Calculations on perovskite KNiF<sub>3</sub> with mBJ yield a largest single-site spin moment (m<sub>max</sub>) of 1.852 μB. In experiments on it, the ordered moment is 1.9 μB (perovskite, for Ni, neutron diffraction).

Calculations on the (010) surface of VGeSn (No. 43) (thickness t = 9.0 Å) with r²SCAN (remark: doubtful) yield an E<sub>vac</sub> − E<sub>F</sub> of 4.4 eV.